Simulation summary

[transition-state theory on r2SCAN+rVV10 (no better than guessing on published processes)] bare Mo(110) surface relative to amorphous SiO2 with 4.1 OH nm⁻², initial uptake of HfCl4 after the inhibitor ethanol (100 Pa; a layer with a one-molecule gap in each cell wherever it stays), precursor at 10 Pa (remark: this method missed its lab check on sticking probabilities; first steps on ideal surfaces, not a film's selectivity; one patch of a glass that a learned potential made; the limits are for a further step that takes 1 s or no time; the slab has a lower form; this approach missed its lab check on selectivity; uptake on Mo(110) is rough): lower limit of log10 r_uptake(Mo(110)) − log10 r_uptake(SiO2) at 250 °C = -8.8, lower limit of log10 r_uptake(Mo(110)) − log10 r_uptake(SiO2) at 350 °C = -10.1, upper bound on log10 of the uptake-rate ratio, Mo(110) to SiO2, at 250 °C = -5.9, upper bound on log10 of the uptake-rate ratio, Mo(110) to SiO2, at 350 °C = -5.5